Simulation summary

formula & theory & remark & result \\
\hline
Cl occupying the oxygen site in a-InGaZnO$_4$ cooled from the melt at 3 K/ps & HISS & a learned potential made the glass; not checked against measurements; a lower hop is often missed; one hop doesn't show how mobile it is; the sites that gave a value needn't be typical & std. dev. over sites of the minimum single-hop Cl migration energy, charge state +1 0.82 eV \\
interstitial oxygen in amorphous gallium zinc oxide (Ga:Zn = 1:5) & r²SCAN & a learned potential made the glass; not checked against measurements; it may sooner change its charge at some sites; a lower hop is often missed & standard deviation over sites of the lowest single-hop barrier (charge -2, the spare oxide ion moves on) 0.25 eV \\
interstitial oxygen in amorphous gallium zinc oxide (Ga:Zn = 5:1) & DD-PBE0 & a learned potential made the glass; not checked against measurements; it may sooner change its charge at most sites; a lower hop is often missed & standard deviation over sites of the lowest single-hop barrier (charge 0, the O-O bond passes to another pair of O) 0.25 eV \\
interstitial H in a non-crystalline In-Si-Zn mixed oxide (In:Si:Zn = 3:1:2 by moles of metal) & HSE06 & a learned potential made the glass; not checked against measurements; in r2SCAN it would probably ionise first at some sites & σ of the lowest single-hop E$_m$ over sites (H transfer from metal to metal, charge -1) 0.46 eV \\
V_O filled by one H in amorphous In-Si-O, In:Si = 14:1 & HISS & a learned potential made the glass; not checked against measurements; in r2SCAN it would probably ionise first at some sites & σ of the lowest single-hop energy barrier over sites, metal-bound H → hydroxyl, charge +1 0.25 eV; σ of the lowest single-hop E$_m$ over sites (H transfer from metal to metal, charge +1) 0.34 eV \\
substitutional chlorine impurity (Cl_O) in an amorphous oxide of In and Ga in the atomic ratio 1:5 & HISS & a learned potential made the glass; not checked against measurements; a lower hop is often missed; one hop doesn't show how mobile it is; the sites that gave a value needn't be typical & std. dev. over sites of the minimum single-hop Cl migration energy, charge state +1 0.74 eV \\